Computed values

MACE-MPA-0 (machine-learned potential) gives Au2Se3 (gold(III) selenide) (space group Fdd2) a volume of 26 Å³/atom.
PW91 predicts that a sheet of MoSSe (remark: without LO-TO splitting) has an ω_max(Γ) of 369 1/cm.
PBE+D3(BJ) predicts that Ga2AlB3N6 (space group P-6) (remark: doubtful) has an orientationally averaged effective hole mass (harmonic average) of 2.502 m0.
BLYP gives CrMoN2 (space group P-3m1) (+2.25% uniaxial strain along [1-100], other dimensions held) a DOS near E_F (about ±0.2 eV) of 0.765 states/eV per atom, a mean magnitude of the group velocity on the Fermi surface of 3.858 10⁵ m/s, an E_strain of 7.881 meV per atom and a σ (uniaxial, tension positive) of 10.71 GPa.
DFT-PBEsol gives Sc5InN6 (space group Cmmm) (-3% biaxial strain in the (001) plane, other dimensions held) a mean nearest-neighbour distance of 2.155 Å, a minimum first-shell distance around Sc of 2.114 Å and a distance from scandium to the furthest atom in its first coordination sphere of 2.249 Å.
GW (G₀W₀@PBE) predicts that ZrGeO4 (zirconium germanate) (space group P-4m2) has a theoretical smallest direct gap of 2.047 eV.
DFT-PBEsol predicts that Y4AgHg2In (space group R-3m) has a lowest zone-center optical phonon frequency (negative if imaginary) of 46.85 1/cm.
PBE+D3(BJ) gives Al2SeS (space group P-3m1) a volume of 23 Å³/atom.